Simulation summary

| Crystal | Functional | Modulus of rigidity [GPa] | E-modulus [GPa] |
|---|---|---|---|
| 3R-silver ferrite | r2SCAN+U | 41 | 112 |